First-principles data

* RbLu3O4F2 (P-3m1): HSE06 hybrid DFT calculated E_g 4.35 eV
* ZnCoSi2O6 (C2/c): r2SCAN+U calculated E_g 3.72 eV
* KTaS3 (Cmc2_1): r2SCAN meta-GGA calculated E_g 1.20 eV
* cubic perovskite cesium calcium chloride: G0W0 with spin-orbit coupling calculated E_g 8.51 eV
* lithium aluminum telluride (LiAlTe2) (I-42d): an optimally tuned hybrid with spin-orbit coupling calculated E_g 3.48 eV
* CsRhP (P6_3/mmc): r2SCAN+rVV10 calculated E_g 0.00 eV
* NbI2Br3 (C2/m): HSE06 hybrid DFT calculated E_g 1.87 eV
* Ir2S2BrCl (Pmm2): HSE06 hybrid DFT calculated E_g 1.15 eV
* K2PdP2 (Cmcm): r2SCAN meta-GGA calculated E_g 1.18 eV
* KBaVO4 (P-3m1): HSE06 hybrid DFT calculated E_g 5.52 eV
* manganese selenite (MnSeO3) (Pnma): HSE06 hybrid DFT calculated E_g 4.53 eV
* RbAg3O2 (I-4m2): r2SCAN meta-GGA calculated E_g 0.76 eV
* Ag2TiSe3 (Cmc21): r2SCAN+rVV10 calculated E_g 0.55 eV
* Ba3Au2O6 (C2/m): DD-r2SCANH with spin-orbit coupling calculated E_g 3.87 eV
* CsTaAs2 (I-42d): HSE06 hybrid DFT calculated E_g 0.51 eV
* RbSrAs (P4/nmm), start: HSE06: GW (G0W0@HSE06) calculated E_g 2.15 eV
* CsRh4Zn2As2 (P4/mmm): r2SCAN meta-GGA calculated E_g 0.00 eV
* KCu2TaS4 (Ama2): HSE06 hybrid DFT calculated E_g 3.00 eV
* SrMg2Br6 (R-3): an optimally tuned hybrid with spin-orbit coupling calculated E_g 7.07 eV
* AgInAl4Se8 (C2): HSEsol calculated E_g 1.75 eV
* LiLaEuTe3 (Cmcm): DFT (PBE) calculated E_g 0.07 eV
* tin(II) bromide (SnBr2) (Pnma): DD-RSH-CAM with spin-orbit coupling calculated E_g 3.58 eV; vs experiment: band gap = 3.4 eV
* gadolinium monosilicide (GdSi) (Pnma): r2SCAN meta-GGA calculated E_g 0.00 eV
* BaSiS3 (P2_12_12_1): HSE06 hybrid DFT calculated E_g 4.16 eV
* ScInS2 (R-3m): HSE06 hybrid DFT calculated E_g 0.79 eV
* CrSiS3 (Cmce): DFT (PBE) calculated E_g 1.51 eV
* Sb3S4I (P2_1/m): HSE06 hybrid DFT calculated E_g 1.65 eV
* cesium heptafluorotungstate(VI) (CsWF7) (R3): r2SCAN meta-GGA calculated E_g 4.95 eV
* RbMnF4 (R-3): r2SCAN+U calculated E_g 2.49 eV
* Li3Cu3Mn2O10 (C2/m): r2SCAN+U calculated E_g 1.10 eV
* ZnBeGe2N4 (Amm2): r2SCANh calculated E_g 3.01 eV
* RbNaLu2Se4 (R-3m): HSE06 hybrid DFT calculated E_g 2.73 eV